## amorphous gallium-zinc oxide (1:1 Ga:Zn), O atom (bonded to 1 Ga and 2 Zn; 1.68 Å from the defect) at an O vacancy (charge +2; the missing O was bonded to 2 Ga and 1 Zn; nearest metals Zn at 1.5 Å, Ga at 2.1 Å, Ga at 2.9 Å, Zn at 3.1 Å and Ga at 3.3 Å)
LAK on r2SCAN geometries results
remark: such values missed their lab check; a learned potential made the glass; includes a lasting rearrangement of the glass
¹⁷O quadrupolar coupling constant C_Q: 4.41 MHz